{"formula": "H2O impurity (one molecule, intact or as two OH) in underdense amorphous InGaZnO4 (4.75 g/cm³)", "case": "charge 0, as two hydroxyls, with O bonded to Zn at 2.03 Å, Zn at 2.07 Å, In at 2.20 Å, and O bonded to Zn at 1.95 Å, In at 2.19 Å", "xc": "r²SCAN", "remark": "a learned potential made the glass", "maximum harmonic wavenumber ν̃_max of the defect atoms, host held fixed [cm⁻¹]": 3532, "avg. Bader charge per atom of that O [e]": -1.26}